Q: What does transition-state theory on RPBE//r2SCAN+rVV10 give for the etch step (*O)2SiF2 + H2O(g) → (*O)SiF2(OH) + *OH (H2O breaking the Si-O back bond; once the site has reacted with 1 HF) on amorphous SiO2 with 1.4 free OH per nm² (at the Si that starts bonded to F at 1.58, F at 1.58, O at 1.59 and O at 1.61 Å, whose 1.61 Å bond breaks, 1.45 nm² cell) (remark: r2SCAN+rVV10 missed its lab check on barriers; one patch of a glass that a learned potential made; one site of one small amorphous model; the surface is metastable, as it has a lower form)?
A: The log₁₀[r(1 Torr, 25 °C)/s⁻¹] for reaction from the gas phase (r per free site) is -23.4, the log₁₀[r(1 Torr, 250 °C)/s⁻¹] for reaction from the gas phase (r per free site) is -12.7 and the log₁₀[r(1 Torr, 600 °C)/s⁻¹] for reaction from the gas phase (r per free site) is -6.8.